compound, symmetry, case, functional, result
Al2Cu, -, "(010)-oriented film, approx. thickness: 8 Å, orientation: {110} (parent cubic basis), substitution: Ni for outermost Cu", rev-vdW-DF2, mean density of states in a window of roughly ±0.2 eV centred on EF 0.365 states/eV per atom
In4Al2P3As3, No. 156, "Si at the Al position (site 1 of 2), 1 out of 8", HSEsol, calculated gap between the highest occupied and lowest unoccupied levels 0.000 eV